Simulation summary

When gaseous MoF3Cl2⁺ (singlet, cation of: dichlorotrifluoromolybdenum) is calculated with ωB97X-D3(BJ), the q_Hirshfeld(Mo) is 1.09 e, the minimum Hirshfeld charge on a single F atom is -0.13 e, the maximum F partial atomic charge (Hirshfeld) is -0.10 e and the Hirshfeld charge on each Cl atom is 0.14 e.